Simulation summary

When AlIn2As2Sb (#156) is calculated with PET-OMAD-S (machine-learned potential), the G_Hill is 23.54 GPa, the Young's modulus E in the Hill approximation is 61.23 GPa, the elastic modulus C11 is 82.67 GPa, the elastic modulus C12 is 34.81 GPa, the elastic modulus C13 is 30.96 GPa and the elastic modulus C33 is 102.8 GPa.
We ran SevenNet-l3i5 (machine-learned potential) on SnTiGe4O12 (#5) and found that its G_Hill is 43.69 GPa, its Young's modulus E in the Hill approximation is 110.8 GPa, its Γ-point frequency of the computational cell's topmost phonon branch is 905.9 cm^-1, its TiGe2O6–SnGe2O6 mixing energy (C2/c endmembers as reference) is 1.372 meV atom⁻¹, its VRH Poisson's ratio is 0.268 and its speed of sound (longitudinal, polycrystalline) is 5.612 km/s.
When AlInHgO4 (#160) is calculated with MACE-MPA-0 (machine-learned potential), the G_Hill is 33.42 GPa, the Young's modulus E in the Hill approximation is 92.84 GPa, the elastic modulus C11 is 186.6 GPa, the elastic modulus C12 is 101.3 GPa, the elastic modulus C13 is 106.6 GPa and the elastic modulus C33 is 270.2 GPa.
When Zn4CdS4Te (#160) is calculated with SevenNet-l3i5 (machine-learned potential), the G_Hill is 14.08 GPa, the Young's modulus E in the Hill approximation is 39.06 GPa, the elastic modulus C11 is 78.71 GPa, the elastic modulus C12 is 42.70 GPa, the elastic modulus C13 is 41.76 GPa and the elastic modulus C33 is 113.8 GPa.
When SrLa (P-6m2) is calculated with PET-MAD-S 1.6 (machine-learned potential), the G_Hill is 9.36 GPa, the Young's modulus E in the Hill approximation is 23.44 GPa, the elastic modulus C11 is 30.45 GPa, the elastic modulus C12 is 15.57 GPa, the elastic modulus C13 is 4.36 GPa and the elastic modulus C33 is 33.09 GPa.
When Sn2SiGe3 (#8) is calculated with PET-OMat-S (machine-learned potential), the G_Hill is 34.07 GPa, the Young's modulus E in the Hill approximation is 83.56 GPa, the VRH Poisson's ratio is 0.226, the Vickers hardness HV from an empirical formula is 5.145 GPa, the speed of sound (longitudinal, polycrystalline) is 4.418 km/s and the transverse wave speed cT in a polycrystalline solid is 2.628 km/s.
We ran Stillinger-Weber (force field) on HgZnCd4SSe5 (#1) and found that its G_Hill is 30.33 GPa, its Young's modulus E in the Hill approximation is 77.22 GPa, its Γ-point frequency of the computational cell's topmost phonon branch is 360.1 cm^-1, its Cd4Hg2SSe5–Cd4Zn2SSe5 mixing energy (Cm endmembers as reference) is 0.019 meV atom⁻¹, its VRH Poisson's ratio is 0.273 and its speed of sound (longitudinal, polycrystalline) is 4.028 km/s.
When Ge5C3 (#215) is calculated with GGA-PBE (remark: doubtful), the G_Hill is 89.98 GPa, the Young's modulus E in the Hill approximation is 217.5 GPa, the elastic modulus C11 is 216.8 GPa, the elastic modulus C12 is 78.09 GPa, the elastic modulus C44 is 107.1 GPa and the VRH Poisson's ratio is 0.208.